ZnO, As substitutional on O, charge +1, spin 1, about C1 symmetry, nucleus: Zn with 3 O at 1.92 Å and 1 As at 2.47 Å, 2.47 Å from the atom with the most spin / DD-PBE0 on HSE06 geometries (remark: the isotropic part lacks core polarization) / ⁶⁷Zn Fermi contact parameter a: -4.73 MHz / axial hyperfine parameter b(⁶⁷Zn) (where A∥ = a + 2b): 5.44 MHz
InGaZnO4 (P2/m, #10), Zn-on-Ga antisite defect paired with a Zn-on-Ga antisite defect, Ga and Zn ordered in rows, charge +1, spin 3/2, about Cs symmetry, nucleus: Zn with 4 O at 1.95 to 2.00 Å, part of the defect, 2.52 Å from the atom with the most spin / HSE (remark: the isotropic part lacks core polarization) / ⁶⁷Zn Fermi contact parameter a: -7.80 MHz / axial hyperfine parameter b(⁶⁷Zn) (where A∥ = a + 2b): 0.64 MHz